Computed values

cubic Sc3O4 in #227 by PBEsol => enthalpy of formation -3.39 eV/atom
α-Ga by r2SCAN => enthalpy of formation 0.00 eV/atom
triclinic ordered Na4Sr0.5Ca0.5Fe3P4O16 in #2 by HSE06, on the structure from r2SCAN+U => high-frequency relative permittivity 2.75
rhombohedral perovskite TiHgO3 in #161 by r2SCAN+rVV10 => bulk modulus B0 168 GPa